[r2SCAN with semicore states] a-InGaZnO (In:Ga:Zn = 4:2:3), In atom (bonded to 6 O at 2.08 to 2.34 Å), quenched structure 4, no defects (remark: such values missed their lab check, which had only other elements; a learned potential made the glass; the sign means little, as η is near 1): ¹¹⁵In nuclear quadrupole coupling constant (C_Q) = 207 MHz
[a collision-limit estimate on ωB97M-V//PBE0-D3(BJ) with Lindemann falloff] gas-phase reaction cyclo[CH(SiI3)CHCHCHCH] → Cp + SiI3 (remark: not checked against measurements): log10 of the upper limit to the rate constant in s⁻¹ at 300 °C in 100 Pa of N2 = -5.8
[HSE06 on r2SCAN geometries] GaN (gallium(III) nitride) (space group F-43m, #216), silicon replacing gallium at the intrinsic stacking fault on the (111) plane, net charge +1 e (remark: not checked against measurements): dopant segregation energy at the site closest to the fault plane, taken from the side of the polar fault with the lower dopant energy, negative values meaning segregation is favored = 0.091 eV, dopant segregation energy at the most favorable site near the fault, taken from the side of the polar fault with the lower dopant energy, negative values meaning segregation is favored = 0.000 eV
[ωB97M-V//PBE0-D3(BJ)] gas-phase reaction AlH2(CH3) → Al(CH3) + H2 (remark: this method missed its lab check on main-group barriers): activation enthalpy of an individual reaction step at 298 K = 285.6 kJ/mol
[PBEsol ΔSCF on r2SCAN+rVV10 geometries] hydroxylated monoclinic HfO2(-111), with 2.3 terminal OH and 2.3 bridging OH per nm², O atom (bonded to C, and to Hf of the surface; O-C 1.28 Å, O-surface Hf 2.22 Å) of intact adsorbed Mo(CO)6, coverage 0.76 per nm² (remark: its lab check passed, but had no case like this; a bond of the surface opens): O 1s core-electron binding energy (CEBE) from the adsorbate-free substrate's vacuum level on a scale anchored to one measured line = 536.56 eV, O 1s core-level shift with respect to the substrate line = 1.21 eV
[harmonic transition-state theory on r2SCAN+rVV10//rev-vdW-DF2] formation of cyclo[C(CHCH)CCHCHCH]* and H* from cyclo[C(CHCH)CHCHCHCH]* on the Ir(211) facet (remark: the same calculation in rev-vdW-DF2 missed its lab check on barriers): log10 k_fwd (s⁻¹) at 200 °C = 7.0, log10 k_fwd (s⁻¹) at 300 °C = 8.1, log10 k_fwd (s⁻¹) at 400 °C = 8.9, log10 of the reverse reaction rate per site in s⁻¹ at unit coverages and 300 °C = 2.8
[PBE0-D3(BJ)//ωB97X-D3(BJ)] the gas-phase dissociative electron attachment e⁻ + SiH2(NSi2H6) → SiH2⁻ + NSi2H6 (remark: not checked against measurements): thermochemical reaction threshold ΔE(0 K) = 2.57 eV
[rev-vdW-DF2 on r2SCAN+rVV10 geometries] 1T-ZrS2 monolayer, free-standing, with adjacent upper-face and lower-face S vacancies at minimum separation and one Hf atom (remark: not checked against measurements; the empty opening is metastable; assumes that the spin changes freely): Eb for penetration through the sheet, from the landing site = 1.56 eV
[RPBE//rev-vdW-DF2] the reaction WOF4* + B* → WOF3* + BF* on W(110): activation energy Ea (reference: reactants adsorbed separately) = 0.80 eV
[DFT (r2SCAN)] AuLuGe (space group P6_3mc, #186), r2SCAN-optimized geometry: ⟨vF⟩ = 4.45 ×10⁵ m/s
[scalar-relativistic MP2] an isolated pair of neutral Lu and Au atoms, lowest electronic state found, classical scattering by the repulsive part of the potential, by centre-of-mass energy (remark: not checked against measurements): momentum-transfer cross section at 100 eV = 5.32 Å², momentum-transfer cross section at 300 eV = 3.57 Å²
[PBE0-D3(BJ)//ωB97X-D3(BJ)] gas-phase dissociative electron attachment e⁻ + AlCl2(OEt) → AlCl2⁻ + OEt (remark: not checked against measurements; a structure keeps a stray imaginary mode): thermochemical reaction threshold ΔE(0 K) = 2.29 eV